DFT results

crystal	case	method	result
phenol adsorbed on bare W(110)	molecularly adsorbed at 0.88 per nm²	r²SCAN+rVV10	shortest C_ads–W_surf bond distance 2.18 Å; shortest O_ads–W_surf bond distance 2.35 Å; largest adsorption-induced change in C-C bond length 0.083 Å; largest Δr(C–O) upon adsorption 0.053 Å; largest Δr(C–H) upon adsorption 0.026 Å
CO adsorbed on Si-terminated tetragonal WSi2(112)	-	rev-vdW-DF2	smallest bond length between C of the adsorbate and W of the surface 2.03 Å; C-O bond length of the adsorbed species 1.17 Å